BaSrHfTiO6 [Cm, monoclinic], -2% strain applied along the [001] axis by DFT (r2SCAN) → electron effective mass 0.68 electron masses